HSE06 run on AlInP₂ (P4̄m2, no. 115), H interstitial (Hᵢ) (remark: a lower state may be missing) finished: (+/-) CTL above the VBM = 1.26 eV, (+/-) CTL below the CBM = 1.01 eV
DD-r2SCAN run on HfZrO₄ (HZO) (Pc, no. 7), pair made of Ti at the Hf position and La at the Zr position (Ti_{Hf}–La_{Zr}), chemically ordered alloy, most stable configuration at every charge state (remark: its two charges lie on unlike sites or axes; not checked against measurements) finished: (-/2-) CTL above the VBM = 4.22 eV, d(E_T − E_V)/dp, -1/-2 level = 22 meV/GPa, pressure dependence of the (-1/-2) level depth below E_C, d(E_C − E_T)/dP = -8 meV/GPa
G₀W₀@r2SCAN + r2SCAN relaxation energies run on Zn2SnO4 (P4122), Na on Sn's site (remark: a charge may not be stable; the host's gap may be too narrow; the carriers probably lie mostly on the host's atoms; not converged with the cell's size; not checked against measurements) finished: (0/-) CTL above the VBM = 1.29 eV
r²SCAN run on baddeleyite-type hafnia, pair made of a H interstitial and Sr at the Hf position (Hᵢ–Sr_{Hf}), most stable geometry for each charge state (remark: the pair may not be bound; not checked against measurements) finished: (-/3-) CTL above the VBM = 3.65 eV, d(E_T − E_V)/dp, -1/-3 level = 15 meV/GPa, pressure dependence of the (-1/-3) level depth below E_C, d(E_C − E_T)/dP = -10 meV/GPa